Calculated properties

compound	space group	method	N_5d(E_F) of Ba in states/(eV·Ba atom)	N_3p(E_F) of Al in states/(eV·Al atom)	N_3p(E_F) of Si in states/(eV·Si atom)
orthorhombic AlBa2LiSi2	Ibam	r²SCAN	0.081	0.008	0.13